Crystal & Space group & System & experimental value & Method & Vacuum work function [eV] \\
\hline
MoSi$_{3}$Tc$_{4}$ & C2/m, monoclinic & (112) facet & - & r2SCAN meta-GGA & 4.62 \\
H$_{3}$Ta$_{2}$ & R$\bar{3}$c, rhombohedral & (10$\bar{1}$4) facet & - & r2SCAN meta-GGA & 4.39 \\
Zn5O4S & P63/mmc & (0001) surface & - & r2SCAN meta-GGA & 5.31 \\
Cu$_{3}$Pd & I4/mmm, tetragonal & (114) facet & - & r2SCAN meta-GGA & 4.83 \\
Ba3GaO5 & I4/mcm & (111) surface & - & r2SCAN meta-GGA & 3.73 \\
BeCaSi & P6$_{3}$/mmc, hexagonal & (10$\bar{1}$2) facet & - & r2SCAN meta-GGA & 3.65 \\
B$_{6}$CoScV & Pmma, orthorhombic & (211) facet, spin polarisation off & - & r2SCAN meta-GGA & 4.51 \\
Sn3AsTe2 & P-3m1 & (0001) surface & - & DFT (PBEsol) & 4.29 \\
Nb$_{5}$Zr & P$\bar{3}$m1, trigonal & (10$\bar{1}$0) facet & - & r²SCAN+rVV10 & 3.78 \\
Ni$_{2}$Pt & Immm, orthorhombic & (031) facet & - & r2SCAN meta-GGA & 4.93 \\
InTe & Pm-3m & (111) surface & - & r²SCAN+rVV10 & 4.92 \\
B$_{6}$Y & Pm$\bar{3}$m, cubic & (110) facet & B6Y (Pm-3m): work function = 2.22 eV (thermionic emission) & r2SCAN meta-GGA & 3.82 \\
Au$_{4}$HfLu & P4/mmm, tetragonal & (112) facet & - & r2SCAN meta-GGA & 3.66 \\
Ag5InSn & C2/c & (11-1) surface & - & r2SCAN meta-GGA & 4.19 \\
NaPd$_{3}$Tl$_{5}$ & P6/mmm, hexagonal & (0001) facet & - & r2SCAN meta-GGA & 3.19 \\
Si$_{2}$V & F222, orthorhombic & (102) facet & Si2V (P6222): work function = 3.2 eV (298 K) & r2SCAN meta-GGA & 4.81 \\